[r2SCAN meta-GGA] ilmenite-type ZnMnO3 (remark: with a gain too small to trust): twist rate of the spin spiral = 183 ° per nm, pitch length of the magnetic spiral = 20 Å, canting angle from collinear alignment of the spin spiral's closest spins that rotate relative to each other = 62 °